Within PET-OMAD-S (machine-learned potential), TaNb₂Se₆H₃ [#9] (remark: doubtful: it includes the strain energy of another functional's geometry) is found to have an energy relative to the Cm ordering with 67% unlike pairs of -0.019 meV per atom.

the yttrium lutetium nitride YLuN₂ [#164] was studied in DFT (PBEsol), where its atomic volume equals 13.7 Å^3/atom.

Within DFT (PBEsol), SrPb₄Se₄S [#71] (-1% (100) biaxial strain) is found to have an atomic volume of 27.8 Å^3/atom.

Au₃PdIn₂ intermetallic [#156] was studied in HSE06 hybrid DFT, where its average DOS within approximately ±0.2 eV of the Fermi level equals 0.269 states/eV per atom.

Within PET-MAD-S 1.6 (machine-learned potential), InYGa intermetallic [#189] is found to have a bulk modulus B of 61 GPa.

Within mBEEF, LiP₃O₈ [#12] is found to have an atomic volume of 11.6 Å^3/atom.

Ni₄In intermetallic [#74] was studied in HSE06 hybrid DFT (remark: doubtful), where its atomic volume equals 13.0 Å^3/atom.

AuSi4As2 [C2/m] was studied in r2SCAN meta-GGA, where its average DOS within approximately ±0.2 eV of the Fermi level equals 0.266 states/eV per atom.